First-principles data

At the DFT-LDA level, InAlTe3 [Cm] (remark: doubtful: it includes the strain energy of another functional's geometry) shows a formation energy per atom of -0.28 eV atom⁻¹. At the DFT-LDA level, CsCl-type CoSi [Pm-3m] (remark: doubtful: it includes the strain energy of another functional's geometry) shows a formation energy per atom of -0.55 eV atom⁻¹. In the lab, CoSi (cubic, P213) shows a formation enthalpy of -100.5 kJ/mol. According to optB88-vdW, Te incorporated on the S sublattice (TeS) (site 1 of 5) in Cd4Hg2S5Se [Cm] (1/15 substitution) (remark: doubtful: it includes the strain energy of another functional's geometry) has a substitutional energy of 0.80 eV. According to RPBE, a (111) film of SrH2 (about 10 Å thick, with Cl for the outermost H) has a conduction band minimum below the vacuum level of 4.06 eV. According to MACE-MPA-0 (machine-learned potential), Cs4Bi2AsCl3 [Cm] has a highest Γ-point phonon frequency of the simulation cell of 194.7 cm⁻¹. According to r²SCAN, pseudobrookite-type Ti3O5 has a density of states N(E) averaged over approximately EF ± 0.4 eV of 0.594 states/eV per atom. According to MS2, Pb2SSe [P4/mmm] (remark: doubtful: it includes the strain energy of another functional's geometry) has a formation energy per atom of -0.53 eV atom⁻¹. According to optB88-vdW, a sheet of gamma-InSe [R3m] (3 layers) has a mh* (harmonic average over directions) of 2.171 m₀. At the revPBE level, the (11-20) surface of Al2NP [P3m1] (8.7 Å film) shows an IP of 5.00 eV. According to DFT-LDA, the neutral Li interstitial (Li_i) in In2Ga2SSe3 [P3m1] (32-atom supercell, referenced to the pure elements) (remark: doubtful: it includes the strain energy of another functional's geometry) has a formation enthalpy of -0.92 eV. At the GGA-PBEsol level, S incorporated on the P sublattice (SP) (site 1 of 2) in Mn6Ni16P7 [Fm-3m] (1/7 substitution) shows a density of states N(E) averaged over approximately EF ± 0.4 eV of 0.478 states/eV per atom, a spin polarization near EF of -16.20 %, a total spin moment per cell of 23.23 μB and a largest local spin magnetic moment μ_spin of 3.441 μB. At the r²SCAN+rVV10 level, a two-dimensional crystal of Bi3Sb3Se4Te5 (remark: doubtful) shows a conduction band minimum below the vacuum level of 4.33 eV. According to revPBE, Cd2HfSiO6 [Cm] has a mh* (harmonic average over directions) of 2.157 m₀. At the GGA-PBEsol level, neutral Se on the Te site (SeTe) (6-fold site) in Sb4Se3Te3 [P-1] (30-atom supercell, referenced to the pure elements) shows a formation enthalpy of -0.32 eV. According to r²SCAN, LiI3O8 [P-4] has a formation energy per atom of -0.59 eV atom⁻¹. According to GGA-PBE, CoAl [C2/m] has a density of states N(E) averaged over approximately EF ± 0.2 eV of 0.640 states/eV per atom, an average band velocity magnitude at EF of 2.792 10⁵ m/s, a spin polarization near EF of -23.74 % and a largest local spin magnetic moment μ_spin of 0.606 μB.